Calculated properties

one-shot HSE06 on r2SCAN+rVV10 orbitals and geometries gives a free-standing (011) film of 8 cation layers cut from monoclinic (P21/c) ZrO2 (with 3 HCl taken up on each face per 38 Å² cell) (remark: not checked against measurements) a surface energy (mean of both faces, relative to the crystal and free HCl at 0 K) of -0.22 J/m2, an energy relative to the bulk monoclinic (P21/c) phase and free HCl at 0 K of -65.1 meV per cation and an energy change from the bare film (per HCl taken up, negative if favorable) of -1.347 eV.
r2SCAN on r2SCAN+rVV10 geometries gives a freestanding (100)-oriented HfO2 thin film 6 cation layers thick, cut from the ferroelectric orthorhombic Pca2_1 phase (polar axis ∥ c, double-sided NH3 adsorption at 2 per 25 Å² per face) (remark: not checked against measurements; it may have no barrier to the lower form; only metastable) a surface energy (mean of both faces, relative to the crystal and free NH3 at 0 K) of 0.60 J/m2, an energy relative to the bulk monoclinic (P21/c) phase and free NH3 at 0 K of 220.1 meV per cation and an energy change from the bare film (per NH3 taken up, negative if favorable) of -0.866 eV.
PBEsol on r2SCAN+rVV10 geometries gives a free-standing (-111) film of 5 cation layers cut from monoclinic (P21/c) Hf0.5Zr0.5O2 (Hf and Zr in alternate planes, with 4 × (O added as a peroxide) on each face per 44 Å² cell) (remark: not checked against measurements) a surface energy (mean of both faces, relative to the crystal and free O2 at 0 K) of 1.86 J/m2, an energy relative to the bulk monoclinic (P21/c) phase and free O2 at 0 K of 509.6 meV per cation, an energy change from the bare film (per O added as a peroxide, taking up O2, negative if favorable) of 0.501 eV and a magnitude of the difference between its faces' vacuum levels of 0.02 eV.